{"formula": "N_1 on clean RuO2(110)", "xc": "rev-vdW-DF2", "remark": "not checked against measurements; one such structure, met by chance", "adsorption energy from the free atom, once it has entered or rearranged the surface [eV]": -4.652}
{"formula": "single Al_ad on TiN(111) + 1 ML F (adlayer at the next N lattice positions)", "xc": "r2SCAN+rVV10", "remark": "this method missed its lab check on metal adatoms; an idealized termination; one such structure, met by chance", "adsorption energy from the free atom, once it has entered or rearranged the surface [eV]": -1.429}
{"formula": "one adsorbed Mo atom on a (111)-oriented Au substrate compressed by 3% along both in-plane directions", "xc": "r2SCAN+rVV10", "remark": "this method missed its lab check on metal adatoms; one such structure, met by chance", "adsorption energy from the free atom, once it has entered or rearranged the surface [eV]": -3.676}
{"formula": "single W adatom on Cu(100) with Cr in a quarter of its top layer", "xc": "PBEsol", "remark": "the same calculation in r2SCAN+rVV10 missed its lab check on metal adatoms; the program warned about an electronic state; functionals disagree on its spin; the added element's arrangement is assumed; one such structure, met by chance", "adsorption energy from the free atom, once it has entered or rearranged the surface [eV]": -5.876}